Simulation summary

We ran DFT (PBEsol) on Be3HgS4 [#215] and found that its E_f is -0.79 eV atom⁻¹. We ran DFT-LDA on MnFe2Ni9 [Cmmm] (remark: doubtful: it includes the strain energy of another functional's geometry) and found that its E_f is -0.03 eV atom⁻¹. We ran DFT (PBEsol) on Pb4Sn4Se3Te5 [Cm] and found that its E_f is -0.38 eV atom⁻¹. We ran PET-OMat-S (machine-learned potential) on VSn [#139] and found that its E_f is -0.03 eV atom⁻¹. We ran MS0 on Mg2CdSe3 [#9] (remark: doubtful: it includes the strain energy of another functional's geometry) and found that its E_f is -1.13 eV atom⁻¹. We ran r2SCAN meta-GGA on Ti2Rh2ZnCu [#12] and found that its E_f is -0.56 eV atom⁻¹. We ran PET-OMat-S (machine-learned potential) on Rh21NiPt2 [#71] and found that its E_f is 0.00 eV atom⁻¹. When Ba5Nb4O15 [#164] is calculated with HSE06 hybrid DFT (remark: doubtful: it includes the strain energy of another functional's geometry), the E_f is -3.09 eV atom⁻¹. We ran rev-vdW-DF2 on Hf3S3Se2Te [#8] and found that its E_f is -1.26 eV atom⁻¹. When RbKAu2S2 [#38] is calculated with r2SCAN meta-GGA, the E_f is -0.89 eV atom⁻¹. When ZnCoTe2O6 [#14] is calculated with rev-vdW-DF2 (remark: doubtful: it includes the strain energy of another functional's geometry), the E_f is -1.14 eV atom⁻¹. When In3Ga3Al2P2As6 [C2] is calculated with r2SCAN meta-GGA, the E_f is -0.47 eV atom⁻¹.